Simulation summary

r²SCAN predicts that Zr5Al3 (I4/mcm) has an average volume per atom of 20.7 A^3/atom.

r²SCAN predicts that Sr20Ta8O39 (P1) has a compression modulus of 109 GPa.